Computed values

## Rh–CH₂CHCH bond cleavage in adsorbed Rh(CH₂CHCH), giving Rh* + CH₂CHCH*, on Rh(111)
optB88-vdW//rev-vdW-DF2 results
remark: the same calculation in rev-vdW-DF2 missed its lab check
activation barrier from the adsorbed reactant: 0.58 eV

## α-Al2O3, Bi replacing Al, in its lowest form at each charge
DD-r2SCAN results
remark: the supercell may bias an open shell's anisotropy; not checked against measurements
lowest principal value of the elastic dipole (positive if it expands the crystal) (charge +1, Fermi level at the valence band top): 23.5 eV
middle principal value of the elastic dipole (positive if it expands the crystal) (charge +1, Fermi level at the valence band top): 25.0 eV
highest principal value of the elastic dipole (positive if it expands the crystal) (charge +1, Fermi level at the valence band top): 25.0 eV

## tetragonal (P42/nmc) ZrO2 with Ce on 12.5% of the cation sites, clamped to the polar phase's (111) plane at 0% biaxial strain, in its own lowest orientation, one quasi-random Zr28Ce4O64 cell
r2SCAN+rVV10 results
remark: not checked against measurements
mean optical permittivity: 5.35

## OH-covered monoclinic HfO₂(1̄11) (2.3 terminal OH nm⁻², 2.3 bridging OH nm⁻²), band of the antisymmetric deformation of CH3 bonded to Si (6 modes per cell) at the reacting site after the step O-H* + SiMe3(NMe2) → O-SiMe3* + HNMe2, 1.3 nm² cell
rev-vdW-DF2 results
remark: not checked against measurements; the product may have lower forms
infrared intensity (per cell, field normal to the surface): 8.8 km/mol

## clean Ir(111), O atom (in C4MoO4; bonded to C; O-C 1.14 Å; one of 2 alike) of reacted Mo(CO)6 (split into C4MoO4 (on Ir) and 2 × CO (on Ir)), coverage 0.98 per nm²
r2SCAN+rVV10 results
remark: other products may be lower
height above the adsorbate-free surface's top heavy atom: 3.6 Å

## one Ne atom on free-standing graphene with a six-atom hole (one ring) whose 6 rim atoms each carry one H
transition-state theory on rev-vdW-DF2 on r2SCAN+rVV10 geometries results
remark: not checked against measurements; rough, by a factor of ten or more; no tunnelling
log10 of the rate of crossing the barrier through the sheet in s⁻¹ (per opening, from the gas at 1 bar, 25 °C): -8.1
log10 of the rate of crossing the barrier through the sheet in s⁻¹ (per opening, from the gas at 1 bar, 400 °C): 0.0

## amorphous In-Ga-Zn oxide (In:Ga:Zn = 3:2:1), Ga atom (bonded to 5 O at 1.85 to 2.24 Å), defect-free, quenched sample 2
HSE06 on r2SCAN geometries results
remark: such values missed their lab check; a learned potential made the glass
quadrupole coupling C_Q of ⁷¹Ga: -14.1 MHz

## amorphous phase of InGaZnO₄ (3 K/ps quench), In atom (neighbours O at 2.04, 2.11, 2.18, 2.21 and 2.23 Å; nearest metal Zn at 3.03 Å; 4.99 Å from the defect) at an O vacancy (charge +1; the missing O was bonded to 3 In; nearest metals In at 2.1 Å, In at 2.2 Å, In at 2.3 Å, Zn at 2.9 Å and Ga at 3.4 Å)
LAK on r2SCAN geometries results
remark: not checked against measurements; a learned potential made the glass; the isotropic part lacks core polarization; this form is never the stable one in HSE06
isotropic ¹¹⁵In hyperfine coupling: 218 MHz
principal ¹¹⁵In hyperfine value (smallest in size): 211 MHz
principal ¹¹⁵In hyperfine value (middle in size): 212 MHz
principal ¹¹⁵In hyperfine value (largest in size): 230 MHz

## gas-phase dissociation c-C4H6F2⁺ → C4H5F2⁺ (SMILES FC1(F)[CH]CC1) (rearranged) + H, parent molecule: 1,1-difluorocyclobutane
ωB97M-V//ωB97X-D3(BJ) results
remark: not checked against measurements
dissociation energy at 0 K: 1.23 eV

## h-BN in P63/mmc, vacancy of N next to interstitial H, at the measured lattice, charge -1, spin 1/2, about Cs symmetry, nucleus: H with 1 B at 1.17 Å, part of the defect, 2.28 Å from the atom with the most spin
r2SCAN on HSE06 geometries results
isotropic ¹H hyperfine coupling a: 3.34 MHz
axial ¹H hyperfine coupling b (A∥ = a + 2b): 3.84 MHz
net spin on the atom (in its Voronoi cell): 0.037 electrons

## amorphous Si3N4 with 4.3 NH2 and 4.3 NH per nm², carrying the product of N-H* + Ru(C6H6)(chd) → N-Ru(C6H6)(chd·H)*, reaction Ru(C6H6)(chd·H)* + H2 → RuH(C6H6)(chd·H)* + H* (with that H on an atom that held the fragment), 1.16 nm² cell, gas at 10 Pa
transition-state theory on ωB97M-V//r2SCAN+rVV10 results
remark: not checked against measurements; a lower path may exist; its edge-sharing tetrahedra may be unusually reactive; one patch of a glass that a learned potential made; the precursor's own reaction is doubtful; the slab has a lower form; with estimated vibrations
log10 of the rate constant of the reaction from the adsorbed state in s⁻¹ (250 °C): 6.8

## reaction NiH(tmeda)Cl* + H* → Ni(tmeda)Cl* + H2* on Al/Ni-terminated NiAl(110), tmeda: tetramethylethylenediamine
r2SCAN+rVV10//rev-vdW-DF2 results
remark: the same calculation in rev-vdW-DF2 missed its lab check; only an estimate, as no saddle converged; further bonds break past the saddle
activation barrier from the separately adsorbed reactants: 1.16 eV